{"formula": "Ba8Ni6N7", "sg": "C2/c", "xc": "DFT (r2SCAN)", "dE_g/dP [meV/GPa]": 0.2, "calculated ∂Eg/∂(ln V) [eV]": -0.01, "calculated rate of change of the minimum vertical gap with the natural logarithm of volume [eV]": -0.35, "relative change in magnetic moment per unit volumetric strain, (dM/M)/(dV/V)": 1.11, "bulk modulus under hydrostatic loading [GPa]": 59.5}
{"formula": "La₃Fe₂Cr₂CmO₁₂", "sg": "#25", "xc": "hybrid DFT (HSE06)", "calculated Eg^dir [eV]": 3.59, "calculated band-gap energy (incl. SOC) [eV]": 3.53}
{"formula": "GaHf₆Sb₂", "sg": "#189", "xc": "DFT (r2SCAN)", "remark": "metallic, and in good metals electrons carry most of the heat", "B/G": 1.92, "speed of longitudinal sound waves [km/s]": 4.23, "transverse speed of sound [km/s]": 2.34, "average sound velocity [km/s]": 2.61, "ΘD [K]": 282, "lower limit of lattice thermal conductivity [W/mK]": 0.65}
{"formula": "IrBa₆O₂", "sg": "#15", "xc": "r2SCAN+rVV10", "elastic modulus c11 [GPa]": 14.4, "elastic modulus c12 [GPa]": 5.6, "elastic modulus c13 [GPa]": 5.6, "elastic modulus c22 [GPa]": 23.7, "elastic modulus c23 [GPa]": 10.1, "elastic modulus c33 [GPa]": 21.2}
{"formula": "CuY₂Ge₂O₈", "sg": "#8", "xc": "r2SCAN+U", "net spin moment [μ_B/atom]": 0.00}
{"formula": "ZrCaSb₂", "sg": "#160", "xc": "r2SCAN+rVV10", "zz component of the Ca electric-field-gradient tensor in its principal axis system [×10²¹ V/m²]": -1.67, "EFG asymmetry parameter η at the Ca site": 0.00, "absolute value of the nuclear quadrupole coupling constant of calcium [MHz]": 1.65, "highest Ca NQR frequency [MHz]": 0.353, "zz component of the Zr electric-field-gradient tensor in its principal axis system [×10²¹ V/m²]": -3.29, "EFG asymmetry parameter η at the Zr site": 0.00}
{"formula": "CuNi₄Nb", "sg": "#216", "xc": "DFT (r2SCAN)", "formation energy from the elements [eV per atom]": -0.17}
{"formula": "AuCsP", "sg": "#64", "xc": "r2SCAN + spin-orbit coupling", "valence-band spin-splitting energy [meV]": 0.00, "valence-band spin-splitting coefficient α [eV Å]": 0.00, "spin splitting of the conduction band [meV]": 0.00, "spin-splitting coefficient αCB [eV Å]": 0.00}
{"formula": "C10H14GeN6O4", "sg": "C2/c", "xc": "r2SCAN+rVV10", "effective electron mass at 11° to the ab-plane normal [m₀]": 1.8, "effective electron mass at 11° to the a direction [m₀]": 3.7, "conduction-band effective mass along b [m₀]": 32}
{"formula": "Ga₆RhCoBa₂", "sg": "#166", "xc": "DFT (r2SCAN)", "relative change in magnetic moment per unit volumetric strain, (dM/M)/(dV/V)": 4.91, "bulk modulus under hydrostatic loading [GPa]": 73.6}
{"formula": "SrPtP", "sg": "P-6m2", "xc": "DFT (r2SCAN)", "Bader volume averaged over Sr sites [Å3]": 18.2, "Bader volume averaged over Pt sites [Å3]": 26.1, "Bader volume averaged over P sites [Å3]": 21.8}
{"formula": "Ca5Ge3", "sg": "I4/mcm", "xc": "DFT (r2SCAN)", "reflectance at 450 nm [%]": 52, "reflectance at 550 nm [%]": 51, "reflectance at 633 nm [%]": 40, "reflectance at 650 nm [%]": 39}
{"formula": "Co₃VTi₄", "sg": "#47", "xc": "DFT (r2SCAN)", "Fermi-level density of states [per eV per atom]": 0.67}
{"formula": "PtAsTe₄", "sg": "#12", "xc": "r2SCAN+rVV10", "ε2^inter(3 eV)": 11, "ε2^inter(5 eV)": 4.8}
{"formula": "AuFeZr₂", "sg": "#123", "xc": "DFT (r2SCAN)", "CIELAB lightness L*": 75, "CIELAB red-green coordinate a*": 0.00, "yellowness (b*)": 2, "CIELAB chroma C*": 2}
{"formula": "MgY₄S₇", "sg": "#8", "xc": "DFT (r2SCAN)", "shear modulus [GPa]": 38.6, "E-modulus [GPa]": 99.2, "Poisson's ratio (μ)": 0.29, "calculated density [g cm⁻³]": 3.78, "bulk modulus under hydrostatic loading [GPa]": 76.8, "universal anisotropy factor AU": 0.35}
{"formula": "GaPd₂Sr₂", "sg": "#43", "xc": "DFT (r2SCAN)", "shear modulus [GPa]": 23.7, "E-modulus [GPa]": 62.0, "Poisson's ratio (μ)": 0.31, "calculated density [g cm⁻³]": 6.26, "bulk modulus under hydrostatic loading [GPa]": 54.2, "universal anisotropy factor AU": 0.22}
{"formula": "Tl₆Sc₅", "sg": "#71", "xc": "DFT (r2SCAN)", "Fermi-level density of states [per eV per atom]": 0.51}
{"formula": "Al₃SmPb₂O₈", "sg": "#224", "xc": "DFT (r2SCAN)", "number of 3p electrons per aluminum atom in filled states": 0.7, "VBM-referenced center of mass of the occupied Al 3p partial DOS [eV]": -3.25, "number of 2p electrons per oxygen atom in filled states": 5.1, "VBM-referenced center of mass of the occupied O 2p partial DOS [eV]": -2.09}
{"formula": "SnY₂Rb₂O₆", "sg": "#12", "xc": "r2SCAN shifted to the HSE06 gap", "n(589 nm, E ⊥ ab)": 1.74, "index of refraction for a-polarized light (589 nm)": 1.83, "refractive index along the b axis at 589 nm": 1.83}
{"formula": "Ga₃Cu₂NiZrSc₂", "sg": "#38", "xc": "DFT (r2SCAN)", "reflectance at 450 nm [%]": 47, "reflectance at 550 nm [%]": 55, "reflectance at 633 nm [%]": 54, "reflectance at 650 nm [%]": 54}
{"formula": "Cu₂Cs₃O₄", "sg": "#63", "xc": "DFT (r2SCAN)", "electron density-of-states effective mass [m₀]": 7.2, "effective conduction band density of states (300 K) [cm⁻³]": 4.8e+20, "separation between the lowest conduction band and the next one of the same spin [eV]": 0.18, "hole effective mass [m₀]": 18, "mh* (DOS) [m₀]": 10, "Nv at 300 K [cm⁻³]": 8.3e+20}
{"formula": "C₁₂H₁₅ClO₃", "sg": "#4", "xc": "r2SCAN+rVV10", "electron density-of-states effective mass [m₀]": 6.9, "effective conduction band density of states (300 K) [cm⁻³]": 4.5e+20, "energy of the next conduction band above the lowest one [eV]": 0.00, "hole effective mass [m₀]": 5.3, "mh* (DOS) [m₀]": 6.7, "Nv at 300 K [cm⁻³]": 4.4e+20}
{"formula": "PdBe12", "sg": "I4/mmm", "xc": "DFT (r2SCAN)", "real part of the dielectric function at 633 nm": 4.7, "imaginary part of the dielectric function at 633 nm": 18}
{"formula": "La2CuAu3Ga4", "sg": "P-4m2", "xc": "DFT (r2SCAN)", "Bader volume averaged over La sites [Å3]": 22.3, "Bader volume averaged over Cu sites [Å3]": 16.8, "Bader volume averaged over Au sites [Å3]": 25.5, "Bader volume averaged over Ga sites [Å3]": 16.2}
{"formula": "Li2VOF4", "sg": "Cc", "xc": "r2SCAN+U", "Bader volume averaged over Li sites [Å3]": 3.0, "Bader volume averaged over V sites [Å3]": 7.0, "Bader volume averaged over O sites [Å3]": 14.4, "Bader volume averaged over F sites [Å3]": 14.9}
{"formula": "GaCo₄CuSe₈", "sg": "#216", "xc": "DFT (r2SCAN)", "number of 4p electrons per gallium atom in filled states": 1.7, "number of 4p electrons per selenium atom in filled states": 4.5, "VBM-referenced center of mass of the occupied Se 4p partial DOS [eV]": -3.73}
{"formula": "CaFeVP₄O₁₄", "sg": "#1", "xc": "r2SCAN+U", "volume magnetization μ0M [T]": 0.21}
{"formula": "RhAg₃Cl₂F₆", "sg": "#12", "xc": "DFT (r2SCAN)", "calculated Eg [eV]": 0.00}
{"formula": "CuFeIBr3", "sg": "P1", "xc": "r2SCAN+U+rVV10", "Curie-Weiss temperature θCW [K]": -63}
{"formula": "SnPbPd₂Sc₂Li₂", "sg": "#115", "xc": "DFT (r2SCAN)", "energy separation between the two highest valence bands [eV]": 0.09}
{"formula": "UPaLi₂N₄", "sg": "#119", "xc": "DFT (r2SCAN)", "V/N [A^3/atom]": 13.6}